{"formula": "Ge1 N8 Si5", "sg": "I4̄", "case": "(110)-plane biaxial strain: +1%", "xc": "PBE", "mean in-plane stress, positive in tension [GPa]": 5.040}
{"formula": "Ge1 Hf2 O8 Si1", "sg": "I4̄", "case": "+2.4% equibiaxial strain in (110), other strain components zero", "xc": "PBEsol", "mean in-plane stress, positive in tension [GPa]": 11.57}
{"formula": "Ag2 O6 Si1 Te1", "sg": "R3", "case": "(0001)-plane biaxial strain: +3.6%", "xc": "LDA", "mean in-plane stress, positive in tension [GPa]": 9.389}
{"formula": "Ag3 Cd1 Sn1 Zn3", "sg": "Pmm2", "case": "(100)-plane biaxial strain: -0.8%", "xc": "PBEsol", "mean in-plane stress, positive in tension [GPa]": -0.757}
{"formula": "Au2 Br3 Cl3 Cs2", "sg": "Fmm2", "case": "(100)-plane biaxial strain: -1.2%", "xc": "PBE", "mean in-plane stress, positive in tension [GPa]": -0.256}
{"formula": "Lu1 O3 Y1", "sg": "P3m1", "case": "+2% equibiaxial strain in (112̄0), other strain components zero", "xc": "PBE", "mean in-plane stress, positive in tension [GPa]": 5.667}
{"formula": "Ge1 O4 Si1", "sg": "Cc", "case": "(001)-plane biaxial strain: +1.6%", "xc": "rigid-ion Morse (force field)", "remark": "doubtful", "mean in-plane stress, positive in tension [GPa]": 1.754}
{"formula": "Hg2 Se1 Te4 Zn3", "sg": "Imm2", "case": "(001)-plane biaxial strain: +1.5%", "xc": "PBE", "mean in-plane stress, positive in tension [GPa]": 0.716}
{"formula": "C1 N3 Nb3 Ti1", "sg": "P4/mmm", "case": "(001)-plane biaxial strain: -2%", "xc": "PBEsol", "mean in-plane stress, positive in tension [GPa]": -16.77}
{"formula": "Al1 Cu2 Ni1", "sg": "P2/m", "case": "(001)-plane biaxial strain: +1%", "xc": "PBE", "remark": "doubtful", "mean in-plane stress, positive in tension [GPa]": 2.924}
{"formula": "N4 Nb1 O4 Ta3", "sg": "Cm", "case": "(100)-plane biaxial strain: -2%", "xc": "r²SCAN", "mean in-plane stress, positive in tension [GPa]": -7.024}
{"formula": "orthorhombic Sm123", "case": "(001)-plane biaxial strain: +1.2%", "xc": "MACE-MPA-0 (machine-learned potential)", "mean in-plane stress, positive in tension [GPa]": 3.034}
{"formula": "Ge3 N8 Si3", "sg": "C2", "case": "-3% equibiaxial strain in (100), other strain components zero", "xc": "PBEsol", "mean in-plane stress, positive in tension [GPa]": -16.28}
{"formula": "Si5 Sn1", "sg": "C2/m", "case": "+3% equibiaxial strain in (100), other strain components zero", "xc": "LDA", "mean in-plane stress, positive in tension [GPa]": 5.392}
{"formula": "Ga6 K1 Na3", "sg": "I4mm", "case": "(001)-plane biaxial strain: -3%", "xc": "LDA", "mean in-plane stress, positive in tension [GPa]": -3.682}
{"formula": "ZrCu", "sg": "Pm-3m", "case": "+1.5% biaxial strain in the (001) plane, other dimensions held", "xc": "PBE", "remark": "doubtful", "mean in-plane stress, positive in tension [GPa]": 3.431}
{"formula": "Nb1 O8 Zr3", "sg": "P4̄m2", "case": "(001)-plane biaxial strain: -2%", "xc": "PBEsol", "mean in-plane stress, positive in tension [GPa]": -12.33}
{"formula": "ideal β-cristobalite GeO2", "sg": "Fd-3m", "case": "+2% biaxial strain in the (110) plane", "xc": "PBEsol", "mean in-plane stress, positive in tension [GPa]": 3.408}
{"formula": "Ge1 Hf1 N4 Si1", "sg": "Cm", "case": "+2.4% equibiaxial strain in (001), other strain components zero", "xc": "PBE", "mean in-plane stress, positive in tension [GPa]": 9.757}
{"formula": "La2YLuO6", "sg": "P21/c", "case": "+3% biaxial strain in the (001) plane", "xc": "PBE", "mean in-plane stress, positive in tension [GPa]": 6.535}
{"formula": "indium monobismuthide", "sg": "F4̄3m", "case": "+3% equibiaxial strain in (110), other strain components zero", "xc": "PBEsol", "mean in-plane stress, positive in tension [GPa]": 2.161}
{"formula": "Sb1 Te4", "sg": "P4/mcc", "case": "(001)-plane biaxial strain: -0.75%", "xc": "PBE", "mean in-plane stress, positive in tension [GPa]": -0.583}
{"formula": "Cu4O2SeS", "sg": "P2", "case": "-1.5% biaxial strain in the (001) plane", "xc": "PBEsol", "remark": "doubtful", "mean in-plane stress, positive in tension [GPa]": -1.575}
{"formula": "Hf3 Si8 Ti5", "sg": "Pm", "case": "+1.5% equibiaxial strain in (001), other strain components zero", "xc": "PBE", "mean in-plane stress, positive in tension [GPa]": 4.904}
{"formula": "magnesium metagermanate", "sg": "R32", "case": "(0001)-plane biaxial strain: -2.4%", "xc": "PBEsol", "mean in-plane stress, positive in tension [GPa]": -10.26}
{"formula": "Cd2STe", "sg": "Cm", "case": "+3% biaxial strain in the (010) plane, other dimensions held", "xc": "r²SCAN", "mean in-plane stress, positive in tension [GPa]": 2.901}
{"formula": "Nb1 O6 Pb2 Sb1", "sg": "Amm2", "case": "(001)-plane biaxial strain: -1.2%", "xc": "PBEsol", "mean in-plane stress, positive in tension [GPa]": -0.987}
{"formula": "Al1 N5 Sc4", "sg": "C2/m", "case": "(010)-plane biaxial strain: +3%", "xc": "PBE", "mean in-plane stress, positive in tension [GPa]": 12.53}
{"formula": "BeZnO2", "sg": "Pmn21", "case": "-3% biaxial strain in the (001) plane", "xc": "PBE", "mean in-plane stress, positive in tension [GPa]": -10.66}
{"formula": "beta-quartz silicon(IV) oxide", "case": "(112̄0)-plane biaxial strain: +1.6%", "xc": "PBE", "mean in-plane stress, positive in tension [GPa]": 3.344}
{"formula": "cinnabar-type cadmium(II) telluride", "case": "+3% equibiaxial strain in (101̄0), other strain components zero", "xc": "PBE", "mean in-plane stress, positive in tension [GPa]": 2.373}
{"formula": "O8 V1 W1 Zr2", "sg": "Cmmm", "case": "(001)-plane biaxial strain: -1.5%", "xc": "MACE-MPA-0 (machine-learned potential)", "mean in-plane stress, positive in tension [GPa]": -3.659}